DFT results

cubic TiTaNbIr in F-43m, No. 216, (110) surface, 8.9-Å-thick slab / DFT (PBEsol) / WF 4.5 eV